Y2PdSn intermetallic (Amm2, orthorhombic) / PBEsol+DMFT / calculated band gap: 0.00 eV
monoclinic ScOF (P21/c) / r2SCAN meta-GGA / calculated band gap: 5.04 eV